KFeCl$_3$ (Pnma, No. 62), at 300 K; r2SCAN+U; phonon thermal conductivity in the a direction inside one 100 nm grain: 0.73 W/mK; single-grain lattice thermal conductivity κ$_l$ (b axis, 100 nm grain): 1.6 W/mK; intragranular κ$_{lat}$ along the c axis (grain size 100 nm): 0.64 W/mK